1. Sc3SnN (Pm-3m): PBE ΔE_f -1.28 eV atom⁻¹
2. In2SeS (R3m): r2SCAN (remark: doubtful: it includes the strain energy of another functional's geometry) ΔE_f -0.68 eV atom⁻¹
3. CdGeAs4N2 (P-6m2): PBE (remark: doubtful: it includes the strain energy of another functional's geometry) ΔE_f 0.63 eV atom⁻¹
4. alpha-GaPO4 (P3121): LDA ΔE_f -2.46 eV atom⁻¹; vs lab value: formation enthalpy -1413 kJ/mol (trigonal)
5. B20 cobalt monosilicide (P2_13): SevenNet-l3i5 (machine-learned potential) ΔE_f -0.63 eV atom⁻¹; vs lab value: formation enthalpy -100 kJ/mol (298 K)
6. Hg2SSe (P3m1): PET-OMat-S+D3(BJ) (machine-learned potential) ΔE_f -0.17 eV atom⁻¹
7. Mg2SeSO2 (R3m): SevenNet-l3i5 (machine-learned potential) ΔE_f -1.18 eV atom⁻¹
8. 6H-zinc(II) sulfide (P6_3mc), P63mc starting geometry: r2SCAN ΔE_f -1.00 eV atom⁻¹; vs lab value: ZnS (phase not stated): formation enthalpy -205.98 kJ/mol (298.15 K)